| crystal | symmetry | case | theory | remark | resistivity at 300 K [μΩ cm] | lab value |
|---|---|---|---|---|---|---|
| fcc copper | - | +2% strain along [110], no Poisson relaxation | PBEsol | - | 1.8 | unstrained Cu (Fm-3m): resistivity 1.67 μΩ cm (pure copper) |
| hexagonal Ti6PdSb2 | P-62m | - | PBEsol | - | 60.6 | - |
| orthorhombic Ir2RhPt | Pmm2 | - | PBEsol | - | 7.0 | - |
| rhombohedral SrAl | R-3m | - | r2SCAN | doubtful | 29.5 | - |
| rhombohedral silver gallium telluride (AgGaTe2) | R-3m | - | PBEsol | - | 31.9 | - |
| PdNiCuGa | I-4m2 | - | r2SCAN | - | 4.3 | - |
| hexagonal AuCu6Ge | P-6m2 | - | r2SCAN | - | 9.6 | - |
| BaPdAu2 | R-3m | - | r2SCAN | doubtful | 25.5 | - |
| hexagonal Ta5MoN6 | P-62m | - | PBEsol | - | 25.7 | - |
| rhombohedral TaPt | R-3m | - | PBEsol | - | 9.2 | - |
| hexagonal Mg2PtSi | P63/mmc | - | PBEsol | - | 13.4 | - |
| MgNbCu4 | F-43m | on the lattice of MgZrCu4 | r2SCAN | - | 56.4 | - |